First-principles data

LDA run on Co (cobalt metal) (#225), nonmagnetic calculation (remark: doubtful: it includes the strain energy of another functional's geometry) finished: E − E(FM start) = 9.71 meV per Co atom
GGA-PBE run on L11 CoPt (R-3m), spins alternating (0001) planes (remark: doubtful: it includes the strain energy of another functional's geometry) finished: E − E(FM start) = 90.26 meV per Co atom
GGA-PBEsol run on LiCo₂ (#194), nonmagnetic calculation finished: E − E(FM start) = 118.6 meV per Co atom
LDA run on Co₆TaGeSi (#174), nonmagnetic calculation (remark: doubtful: it includes the strain energy of another functional's geometry) finished: E − E(FM start) = 0.25 meV per Co atom
LDA run on Co₃Pd₂ (#139), opposite spins on successive (110) layers (remark: doubtful: it includes the strain energy of another functional's geometry) finished: E − E(FM start) = 229.1 meV per Co atom
r²SCAN run on α-cobaltous sulfate, opposite spins on successive (001) layers (remark: doubtful) finished: E − E(FM start) = -8.45 meV per Co atom
GGA-PBE run on Co₂Si (dicobalt silicide) (#225), nonmagnetic calculation finished: E − E(FM start) = 2.11 meV per Co atom
LDA run on CoS2 (Pa-3), no spin (remark: doubtful: it includes the strain energy of another functional's geometry) finished: E − E(FM start) = -24.50 meV per Co atom
revPBE run on SrY₂CoO₅ (#71), nonmagnetic calculation (remark: doubtful: it includes the strain energy of another functional's geometry) finished: E − E(FM start) = 657.2 meV per Co atom
GGA-PBE run on Co₃Sn₂S₂ (#166), nonmagnetic calculation (remark: doubtful: it includes the strain energy of another functional's geometry) finished: E − E(FM start) = 15.78 meV per Co atom
r²SCAN run on ordered Ta₀.₇₅Nb₀.₂₅Co₂ (#160), nonmagnetic calculation (remark: doubtful: it includes the strain energy of another functional's geometry) finished: E − E(FM start) = 101.9 meV per Co atom
PBE+U run on LiCoF₄ (#14), nonmagnetic calculation (remark: doubtful: it includes the strain energy of another functional's geometry) finished: E − E(FM start) = 560.4 meV per Co atom